Sc12Fe6Sn [Im-3]
functional: r2SCAN meta-GGA
magnetisation μ0M: 0.24 T
spin polarization at EF: -17 %

ThBi [Pm-3m]
functional: r2SCAN+rVV10
magnetisation μ0M: 0.14 T
spin polarization at EF: -8 %

Ce10S19 [P42/n]
functional: r2SCAN meta-GGA
magnetisation μ0M: 0.18 T
spin polarization at EF: 89 %

ScZr3Mn8 [Cm]
functional: r2SCAN meta-GGA
magnetisation μ0M: 0.27 T
spin polarization at EF: 27 %

half-Heusler MnIrSb [F-43m]
functional: r2SCAN meta-GGA
magnetisation μ0M: 0.70 T
spin polarization at EF: 17 %
measured: saturation moment per atom = 1.27 μB (C1_b half-Heusler)

Pd3Pt3Zn [P6_3/m]
functional: r2SCAN meta-GGA
magnetisation μ0M: 0.14 T
spin polarization at EF: -39 %

Ca3GdTi4O12 [Pm]
functional: r2SCAN+U
magnetisation μ0M: 0.31 T
spin polarization at EF: -99 %

NiB12H12 [C2/c]
functional: r2SCAN+rVV10
magnetisation μ0M: 0.10 T

Fr2LiEuAt6 [Fm-3m]
functional: r2SCAN+rVV10
magnetisation μ0M: 0.15 T
spin polarization at EF: 76 %

K4EuGe2Se6 [C2]
functional: r2SCAN+rVV10
magnetisation μ0M: 0.21 T

ScTiCoRh [P4mm]
functional: r2SCAN meta-GGA
magnetisation μ0M: 0.19 T
spin polarization at EF: 63 %

Sr3CaCu [P2_1/m]
functional: r2SCAN meta-GGA
magnetisation μ0M: 0.018 T
spin polarization at EF: 14 %